Simulation summary

When yttrium hypocarbide (P63/mmc) is calculated with r2SCAN, the logarithmic derivative of the magnetic moment with respect to volume is 1.54 and the incompressibility K is 55.8 GPa.